Calculated properties

a free-standing (-101) film of 8 cation layers cut from monoclinic (P21/c) ZrO2, 2×1 cell, bare | r2SCAN+rVV10 (remark: not checked against measurements) | mean d(M–O_2c) at the surface 2.00 Å | mean net Bader charge of surface O coordinated to 2 metal atoms -1.29 e | mean d(M–O_3c) at the surface 2.11 Å | mean net Bader charge of surface O coordinated to 3 metal atoms -1.31 e